S substituting for C (next to 6 Ti) in HfTi4C2N3 [R3m] (1 in 8) was studied in HSE, where its substitutional energy equals 0.7 eV.